Within an optimally tuned hybrid (PBE-based, with a spin-orbit correction), Na$_2$TeO$_3$ in No. 14 is found to have a calculated excess of the least direct gap over the band gap, by the optimally tuned hybrid of 0.06 eV.

Within an optimally tuned hybrid (PBE-based, with a spin-orbit correction), InHg$_2$Se$_3$I in No. 4 is found to have a calculated excess of the least direct gap over the band gap, by the optimally tuned hybrid of 0.00 eV.

LiWO$_4$H in No. 2 was studied in an optimally tuned hybrid (PBE-based, with a spin-orbit correction), where its calculated excess of the least direct gap over the band gap, by the optimally tuned hybrid equals 0.63 eV.

Ge$_2$PoO$_6$ in No. 162 was studied in an optimally tuned hybrid (PBE-based, with a spin-orbit correction), where its calculated excess of the least direct gap over the band gap, by the optimally tuned hybrid equals 0.14 eV.

Within an optimally tuned hybrid (PBE-based), beta-Li2TiO3 in C2/c is found to have a calculated excess of the least direct gap over the band gap, by the optimally tuned hybrid of 0.21 eV, a tuned share of exact exchange at short range of 25.5 % and a spread of the Wannier function that it's tuned on of 1.03 Å².

NbHg$_2$Cl$_7$ in No. 9 was studied in an optimally tuned hybrid (PBE-based, with a spin-orbit correction), where its calculated excess of the least direct gap over the band gap, by the optimally tuned hybrid equals 0.13 eV.

Within an optimally tuned hybrid (PBE-based, with a spin-orbit correction), LaSnSbO6 in R3 is found to have a calculated excess of the least direct gap over the band gap, by the optimally tuned hybrid of 0.15 eV.

Within an optimally tuned hybrid (PBE-based, with a spin-orbit correction), BiI$_2$Cl in No. 12 is found to have a calculated excess of the least direct gap over the band gap, by the optimally tuned hybrid of 0.00 eV.

Within an optimally tuned hybrid (PBE-based), KClO$_3$ in No. 160 is found to have a calculated excess of the least direct gap over the band gap, by the optimally tuned hybrid of 0.05 eV, a tuned share of exact exchange at short range of 48.1 % and a spread of the Wannier function that it's tuned on of 3.14 Å².

Within an optimally tuned hybrid (PBE-based, with a spin-orbit correction), V$_5$Tl$_3$O$_{14}$ in No. 157 is found to have a calculated excess of the least direct gap over the band gap, by the optimally tuned hybrid of 0.02 eV.

Rb2PdC2 in P-3m1 was studied in an optimally tuned hybrid (PBE-based, with a spin-orbit correction), where its calculated excess of the least direct gap over the band gap, by the optimally tuned hybrid equals 0.00 eV.

ZnCdSi$_2$O$_6$ in No. 15 was studied in an optimally tuned hybrid (PBE-based, with a spin-orbit correction), where its calculated excess of the least direct gap over the band gap, by the optimally tuned hybrid equals 0.00 eV.

NiSi$_3$P$_4$ in No. 215 was studied in an optimally tuned hybrid (PBE-based), where its calculated excess of the least direct gap over the band gap, by the optimally tuned hybrid equals 0.25 eV, its tuned share of exact exchange at short range equals 5.7 % and its spread of the Wannier function that it's tuned on equals 2.14 Å².

Within an optimally tuned hybrid (PBE-based, with a spin-orbit correction), InS in Pbca is found to have a calculated excess of the least direct gap over the band gap, by the optimally tuned hybrid of 0.18 eV.

GaZn$_3$NaO$_5$ in No. 1 was studied in an optimally tuned hybrid (PBE-based, with a spin-orbit correction), where its calculated excess of the least direct gap over the band gap, by the optimally tuned hybrid equals 0.00 eV.

Within an optimally tuned hybrid (PBE-based, with a spin-orbit correction), PbCl2 in Fm-3m is found to have a calculated excess of the least direct gap over the band gap, by the optimally tuned hybrid of 1.00 eV.